MoAs2 (C2/m) by r2SCAN+SOC -> mean density of states in a window of roughly ±0.4 eV centred on E$_F$ 0.362 states/eV per atom
Nb4Ru (C2/m) by DFT (r2SCAN) -> mean density of states in a window of roughly ±0.4 eV centred on E$_F$ 0.647 states/eV per atom